| Compound | Symmetry | System | Functional | Remark | Interatomic distance for the most elongated Mo–Mo neighbor pair under 22.5% tensile strain [Å] | Interatomic distance for the most elongated Mo–Mo neighbor pair under 25% tensile strain [Å] | Interatomic distance for the most elongated Mo–Mo neighbor pair under 27.5% tensile strain [Å] |
|---|---|---|---|---|---|---|---|
| Mo (molybdenum) | Im-3m | constant hydrostatic P = −2 GPa, tension ∥ [111], other σij relaxed, σ and ε referenced to the state under P alone | r²SCAN | past the first instability in r2SCAN | 3.352 | 3.420 | 3.488 |